* ordered Hf0.5Zr0.5O2 in Pc, Vac_O–Y_Zr complex, 1Hf+2Zr-coordinated O site (mean 2.11 Å), net spin polarization 1 μB in the -2 charge state and 0 μB in the -3 charge state: HISS (remark: one charge is never the lowest (negative U); the pair isn't bound at some charges; the host also self-traps holes; such values missed their lab check) E_em^vert (h⁺ capture, initial q = -3) 5.03 eV
* sapphire (aluminium oxide), Vac_O–Y_Al complex, total magnetic moment 1 μB for q = +3 and 0 μB for q = +2: HSE06 hybrid DFT (remark: such energies were too low in their lab check) vertical photoluminescence energy for electron capture at charge +3 6.29 eV, Franck-Condon photoionization energy for hole release from charge +3 1.82 eV
* 4H-silicon carbide, Vac_Si–S_C complex, hexagonal Si site plus cubic (k) C site, M(q = +1) = 1 μ_B, M(q = 0) = 2 μ_B: HISS (remark: the spin is unsure; may be a broken-symmetry spin state; such values missed their lab check) vertical photoluminescence energy for electron capture at charge +1 1.50 eV, vertical photoionization energy for electron emission from charge state 0 2.39 eV, E_em^vert (h⁺ capture, initial q = 0) 1.29 eV, Franck-Condon photoionization energy for hole release from charge +1 2.18 eV
* β-Ga2O3 in C2/m, Sr on Ga's site, on the Ga site with 6 O neighbours at a mean 2.00 Å, net spin 2 μB at charge +1 and 1 μB at charge 0, in a metastable form at charge 0: HSE06 hybrid DFT (remark: the same atoms are lower as another defect; such energies were too low in their lab check) vertical photoluminescence energy for electron capture at charge +1 2.28 eV
* monoclinic zirconium oxide, Zr_i center, spin state with total moment 0 μB for defect charge 0 and 1 μB for defect charge -1, metastable form of the defect at charge 0: HSE06 hybrid DFT (remark: the host also self-traps holes; such energies were too low in their lab check) E_em^vert (h⁺ capture, initial q = -1) 4.19 eV
* monoclinic hafnium dioxide in P2_1/c, Ti_Hf–Mg_Hf complex, total magnetic moment 1 μB for q = -1 and 0 μB for q = -2: HISS (remark: one charge is never the lowest (negative U); such values missed their lab check) vertical photoluminescence energy for electron capture at charge -1 3.39 eV, vertical photoionization energy for electron emission from charge state -2 6.43 eV
* diamond (carbon), Li_C center, total magnetic moment 2 μB for q = +1 and 3 μB for q = 0: DD-r2SCAN (remark: the spin is unsure; such values missed their lab check) vertical photoluminescence energy for electron capture at charge +1 4.14 eV, vertical photoionization energy for electron emission from charge state 0 4.63 eV, E_em^vert (h⁺ capture, initial q = 0) 0.95 eV, Franck-Condon photoionization energy for hole release from charge +1 1.45 eV
* rutile germanium oxide, Cu_Ge center, total magnetic moment 4 μB for q = +1 and 3 μB for q = 0: HSE06 hybrid DFT (remark: such energies were too low in their lab check) vertical photoluminescence energy for electron capture at charge +1 2.60 eV, Franck-Condon photoionization energy for hole release from charge +1 1.17 eV
* diamond cubic silicon in Fd-3m, N_i–C_Si complex, total magnetic moment 0 μB for q = +1 and 1 μB for q = 0: r2SCAN meta-GGA (remark: such energies were too low in their lab check) vertical photoluminescence energy for electron capture at charge +1 0.45 eV, Franck-Condon photoionization energy for hole release from charge +1 0.32 eV
* bixbyite indium sesquioxide in Ia-3, Se_O center, spin state with total moment 1 μB for defect charge +3 and 0 μB for defect charge +2, metastable form of the defect at charge +2: HISS (remark: it has rearranged away from the named sites; one charge is never the lowest (negative U); the host also self-traps holes; such values missed their lab check) E_em^vert (h⁺ capture, initial q = +2) 0.29 eV, Franck-Condon photoionization energy for hole release from charge +3 2.91 eV
* rutile stannic oxide, Fe_Sn center, total magnetic moment 4 μB for q = 0 and 5 μB for q = -1: HISS (remark: such values missed their lab check) vertical photoluminescence energy for electron capture at charge 0 1.85 eV, vertical photoionization energy for electron emission from charge state -1 3.87 eV, E_em^vert (h⁺ capture, initial q = -1) 0.18 eV, Franck-Condon photoionization energy for hole release from charge 0 2.20 eV